First-principles data

amorphous indium-gallium oxide (1:1 In:Ga), O atom (bonded to 1 In and 2 Ga; 2.54 Å from the defect) at an O vacancy holding one H (charge +1; as H on metal; the missing O was bonded to 1 In and 2 Ga; nearest metals Ga at 1.7 Å, In at 2.2 Å, Ga at 2.8 Å, In at 3.4 Å and Ga at 3.6 Å) | r²SCAN (remark: such values missed their lab check; a learned potential made the glass; includes a lasting rearrangement of the glass) | NQCC C_Q for ¹⁷O: 6.21 MHz | EFG asymmetry parameter η: 0.28